DFT results

r2SCAN+D3(BJ) gives HgGaBr<sub>4</sub> (P-1) (at 3 GPa) a volume of 27.1 Å^3/atom.

r2SCAN meta-GGA predicts that PdCu3N (Pm-3m) has an a-axis lattice constant of 3.844 Å, a D<sub>calc</sub> of 9.095 g/cm3 and an avg. NN distance r<sub>NN</sub> of 2.081 Å.

PBE0 predicts that SnBi<sub>4</sub>S<sub>7</sub> (P-3m1) (-1.2% uniaxial strain along [11-20]) has a computed band gap of 1.61 eV.

MACE-MPA-0 (machine-learned potential) gives Ta<sub>3</sub>Pd (Pm-3n) a longitudinal acoustic velocity (polycrystalline average) of 4.425 km/s, a transverse wave speed c<sub>T</sub> in a polycrystalline solid of 2.141 km/s and an elastic Debye temperature θ<sub>D</sub> of 278.4 K.

DFT (PBEsol) gives Hf2C (P-3m1) a bulk resistivity at room temperature of 22.5 μΩ·cm.

PET-MAD-S 1.6 (machine-learned potential) gives ordered Cd<sub>0.8</sub>Hg<sub>0.2</sub>S<sub>0.2</sub>Se<sub>0.8</sub> (R3m) (remark: without LO-TO splitting) a highest-frequency Γ mode without LO–TO splitting of 270 cm-1.

r2SCAN meta-GGA predicts that Pb<sub>2</sub>SnSeTe<sub>2</sub> (Cm) (remark: doubtful: the cells may differ in a second way, such as a distortion that only some of them made, so their differences needn't come from the stated change) has a volume of 32.2 Å^3/atom.

DFT-LDA predicts that ZnPSe2S (P-1) (remark: doubtful: it includes the strain energy of another functional's geometry) has an E<sub>f</sub> of -0.34 eV per atom.

PBE0 gives ordered ZnGe<sub>0.5</sub>Si<sub>0.5</sub>Sb<sub>2</sub> (I-4) a volume of 28.0 Å^3/atom.

EV93 predicts that Tl<sub>2</sub>ZnF<sub>4</sub> (I4/mmm) has a computed smallest valence-to-conduction band gap at the same k-point of 4.073 eV.

PET-OMAD-S (machine-learned potential) predicts that CaAg<sub>2</sub>SiS<sub>4</sub> (I-42m) has a c<sub>44</sub> of 18.91 GPa, a Hill-averaged Poisson ratio of 0.411, a longitudinal acoustic velocity (polycrystalline average) of 4.117 km/s, a transverse wave speed c<sub>T</sub> in a polycrystalline solid of 1.597 km/s and an elastic Debye temperature θ<sub>D</sub> of 192.1 K.

HISS predicts that MoRh<sub>2</sub>Al (I4/mmm) has a computed band gap of 0.00 eV.

DFT (PBEsol) predicts that ordered SrAgP<sub>0.5</sub>As<sub>0.5</sub> (P-6m2) (at 3 GPa) has a lowest Γ-point phonon frequency excluding acoustic modes (imaginary reported as negative) of 54.61 cm-1.

r2SCAN meta-GGA predicts that ZnAl<sub>3</sub> (Cmmm) has a bulk resistivity at room temperature of 4.0 μΩ·cm.

HISS predicts that In<sub>2</sub>Al<sub>4</sub>N<sub>3</sub>P<sub>3</sub> (P3m1) has a volume of 16.6 Å^3/atom.

r2SCAN meta-GGA gives Sr<sub>2</sub>ZnAl<sub>6</sub> (C2/m) a bulk resistivity at room temperature of 23.0 μΩ·cm.